Within r2SCAN on r2SCAN+rVV10 geometries, reacted SOCl2 (split into OS (on Ta) and 2 × Cl (on Ta)) on bare cubic TaN(100), distorted (coverage 0.65 per nm²) (remark: the thin slab distorts; the surface is metastable, as it has a lower form; other products may be lower) is found to have a work function with the adsorbate present of 4.53 eV.

Within r2SCAN on r2SCAN+rVV10 geometries, reacted SiH4 (split into SiH (on Pd) and 3 × H (on Pd)) on clean Pd(111) surface (coverage 0.95 per nm²) (remark: other products may be lower) is found to have a work function with the adsorbate present of 5.04 eV.

Within r2SCAN on r2SCAN+rVV10 geometries, the adsorbed product of the step Ti(NMe2)3* → Ti(NMe2)2* + NMe2* (earlier: Ti(NMe2)4 dissociates at its bond to NMe2) on clean W(110) surface (coverage 0.88 per nm²) (remark: the product may have lower forms) is found to have a work function with the adsorbate present of 3.29 eV.